Computed values

Compound	Symmetry	System	Theory	Formation energy [eV]
AuAgIn	P3m1	Vac_Au^{×} (site 2 of 4), 48-atom supercell, referenced to the pure elements	PET-OMat-S (machine-learned potential)	0.46